First-principles data

We ran MACE-MPA-0 (machine-learned potential) on LuGaO3 (I4/mcm) (remark: without LO-TO splitting) and found that its highest phonon wavenumber at q = 0 (without LO–TO splitting) is 763 1/cm.
When tetragonal ordered Ge$_{0.75}$Si$_{0.25}$ (P-4m2) (-0.75% uniaxial strain along [100]) is calculated with PET-OMat-S (machine-learned potential), the elastic strain energy is 0.507 meV per atom and the uniaxial stress σ (positive in tension) is -0.940 GPa.
When NaLi2F3 (P2/m) (+0.5% biaxial strain in the (010) plane) is calculated with HSE06@PBE, the computed band gap is 9.78 eV.
When high-temperature hexagonal cesium copper trichloride (at 3 GPa) is calculated with LDA (remark: doubtful: the smearing may have much effect on the result), the electronic DOS in a window of about ±0.2 eV centered on the Fermi energy is 0.851 states/eV per atom, the DOS spin polarization near E$_{F}$ is -57.34 % and the maximum atom-resolved spin moment is 0.407 μ_B. When CsCuCl3 (phase not stated) at ambient pressure is measured, the ordered moment is 0.58 μB (for Cu, 4.2 K, neutron diffraction).
When rhombohedral Al$_{2}$NP (R-3m) is calculated with MACE-MPA-0 (machine-learned potential), the bulk modulus is 115 GPa.
When rhombohedral HfSi$_{5}$N$_{8}$ (R-3m) is calculated with SevenNet-l3i5+D3(BJ) (machine-learned potential), the formation energy per atom is -1.10 eV per atom.
When MgZn7O8 (P3m1) (-1% biaxial strain in the (0001) plane) is calculated with PET-OMAD-S (machine-learned potential), the elastic strain energy is 1.619 meV per atom and the average of the two in-plane principal stresses (tension taken as positive) is -2.160 GPa.
When monoclinic Pt$_{3}$NiSi$_{4}$ (Pm) (+1% biaxial strain in the (001) plane) is calculated with PET-OMAD-S (machine-learned potential), the elastic strain energy is 2.353 meV per atom and the average of the two in-plane principal stresses (tension taken as positive) is 2.594 GPa.